Simulation summary

Ni<sub>4</sub>PtPdCo<sub>8</sub> (space group #6) by v2-sregTM -> calculated energy band gap 0.00 eV
RhCaN (space group #123) by PBEsol -> calculated energy band gap 0.00 eV
SrTa2O6 (space group C2/m), (010) surface, 5.8 Å film by r2SCAN+rVV10 -> calculated energy band gap 4.42 eV [experiment: bulk SrTa2O6 (phase not stated): band gap 4.4 eV (powder)]
NbTiC<sub>2</sub>(110) surface (space group #123), 8.8 Å thick film by rev-vdW-DF2 -> calculated energy band gap 0.00 eV
Pb<sub>4</sub>SrSe<sub>5</sub>(010) surface (space group #71), 9.2 Å thick film by r2SCAN -> calculated energy band gap 1.37 eV
B<sub>5</sub>P<sub>2</sub>AsSb<sub>2</sub> (space group #5) by SG4 -> calculated energy band gap 0.91 eV
Pt<sub>5</sub>Cr, thin film exposing the (010) face, approx. thickness 12 Å, Ni instead of the outermost Pt by HSE06 -> calculated energy band gap 0.00 eV
InGa<sub>2</sub>ScO<sub>6</sub> (space group #15) by HSE06 -> calculated energy band gap 4.13 eV
In<sub>2</sub>Pd<sub>3</sub>Sb (space group #63) by PBEsol -> calculated energy band gap 0.00 eV
NiCu5Al4 (space group Cm) by HSE06 -> calculated energy band gap 0.00 eV
Zr2VTe6 (space group C2/m), sheet, 1 layer by rVV10 -> calculated energy band gap 0.00 eV
SnInSb(11-20) surface (space group #160), 6.3 Å thick film by r2SCAN -> calculated energy band gap 0.00 eV
Pt<sub>2</sub>GeSi<sub>2</sub>(100) surface (space group #11), 11.9 Å thick film by r2SCAN+SOC -> calculated energy band gap 0.00 eV
YH<sub>2</sub>Cl(11-20) surface (space group #191), 11.4 Å thick film by LDA -> calculated energy band gap 0.90 eV
Cu<sub>2</sub>MgSiS<sub>2</sub>Se<sub>2</sub>(110) surface (space group #42), 13.8 Å thick film by HSE06 -> calculated energy band gap 2.21 eV
Zn<sub>6</sub>Y<sub>2</sub>Ge<sub>3</sub>(10-10) surface (space group #189), 6.5 Å thick film by r2SCAN -> calculated energy band gap 0.00 eV
Sn<sub>3</sub>NbS<sub>8</sub> (space group #10), two-dimensional (2D) nanosheet, 2-layer stack by r2SCAN+D3(BJ) -> calculated energy band gap 0.00 eV
ZnLi<sub>2</sub>GeS<sub>4</sub> (space group #42) by rev-vdW-DF2 -> calculated energy band gap 2.14 eV [experiment: ZnLi2GeS4 (α, orthorhombic): band gap 4.07 eV]
CuAl5 (space group Pmmm) by r2SCAN -> calculated energy band gap 0.00 eV
PbB<sub>2</sub>Se<sub>4</sub>(100) surface (space group #97), 14.8 Å thick film by LDA -> calculated energy band gap 1.51 eV
ordered Cd<sub>0.8</sub>Zn<sub>0.2</sub>Te(010) surface (space group #8), 6.8 Å thick film by HSE06 -> calculated energy band gap 2.31 eV [experiment: Cd0.8Zn0.2Te (alloy, F-43m): optical gap 1.57 eV (300 K, transmission cut-on energy, optical transmission)]
Ni<sub>2</sub>Pt, thin film exposing the (001) face, around 11 Å in thickness by HSE06 -> calculated energy band gap 0.00 eV
ErPtSb (space group F-43m) by PBEsol+SOC -> calculated energy band gap 0.00 eV
MoNbS<sub>2</sub>Se<sub>2</sub> (space group #8), two-dimensional (2D) nanosheet, 2-layer stack by r2SCAN+D3(BJ)-ATM -> calculated energy band gap 0.00 eV
GaNiV(11-20) surface (space group #187), 10.1 Å thick film by r2SCAN -> calculated energy band gap 0.00 eV
TlNiGaF6 (space group P312), (11-20) surface, 7.8 Å film by r2SCAN+rVV10 -> calculated energy band gap 2.74 eV
Al<sub>2</sub>GaP<sub>2</sub>Sb(010) surface (space group #8), 4.0 Å thick film by HSE12s+SOC -> calculated energy band gap 2.49 eV
Al<sub>2</sub>BaGe<sub>2</sub> (space group #139) by HSE06 -> calculated energy band gap 0.00 eV
Y4SiGeS2 (space group I-4m2), (100) surface, 8.5 Å film by r2SCAN+SOC -> calculated energy band gap 0.00 eV
TiHf<sub>2</sub>SiC<sub>4</sub>(11-20) surface (space group #156), 6.8 Å thick film by HSE06 -> calculated energy band gap 1.36 eV
Zn<sub>2</sub>Mg<sub>2</sub>Sr(100) surface (space group #139), 8.8 Å thick film by r2SCAN+rVV10 -> calculated energy band gap 0.00 eV
TaRu3Al2 (space group P4/mmm), (110) surface, 8.7 Å film by HSE06 -> calculated energy band gap 0.00 eV